Computed values

Crystal  Space group  Case  Theory  Remark  Result
Ti₄AlSiC₂  P-6m2  neutral C interstitial, 32-atom supercell  mBEEF  -  DOS within ~0.4 eV of EF 0.417 states/eV per atom
Sr-Ni compound Sr₂Ni₃  Cmce  (110) surface plane, thickness t = 4.5 Å  r²SCAN+rVV10  -  DOS within ~0.4 eV of EF 1.526 states/eV per atom
Ba-Rh-Ir-Sn compound Ba₂Rh₃IrSn₄  P-4m2  Sb-on-Sn substitution (site 2 of 3), 1/16 substitution  r²SCAN+rVV10+SOC  -  DOS within ~0.4 eV of EF 0.592 states/eV per atom
ScCu2InO4  C2/m  Cd substituting for Cu (site 2 of 3), 1 in 8  r2SCAN  -  lattice constant a 11.73 Å; cell parameter along the b axis 3.265 Å; cell length c 11.37 Å; ⟨dNN⟩ (dopant site, 2-fold coordination) 2.137 Å; volume change per atom 1.659 %
Zn₂SiO₄(101)  I-42m  thickness t = 12.1 Å  HSE06  -  ionization potential 8.21 eV
Fe-Pt compound FePt₂  I4/mmm  (001) surface plane, thickness t = 17.0 Å  HSE12s  doubtful  electron work function 5.22 eV
Al₆BAs₇  R3m  neutral As monovacancy (site 4 of 7), 56-atom supercell  HLE16  doubtful  total spin magnetic moment of the cell 1.003 μ_B
Hf-Zr-Ir-W compound HfZrIr₂W₂  Imm2  -  HSE06  -  bulk modulus B0 255 GPa
Ba₂IrO₆ (barium iridium oxide)  Fm-3m  neutral Ba interstitial, 72-site supercell, all Δμ = 0 relative to the elemental phases  PBEsol  -  defect formation energy -4.52 eV
Ba-Sr-Pt compound Ba₃SrPt₃  R-3  -  rev-vdW-DF2  -  DOS within ~0.4 eV of EF 0.495 states/eV per atom
ZrTaIr2Si2  P21/m  Al substituting for Si (9-fold site), 1 in 8  r2SCAN  -  DOS within ~0.4 eV of EF 0.471 states/eV per atom
Hf2VS4Te2  -  neutral V-on-Te antisite in a sheet, 27-atom cell, from the pure elements  vdW-DF2  doubtful: it includes the strain energy of another functional's geometry  defect formation energy 2.62 eV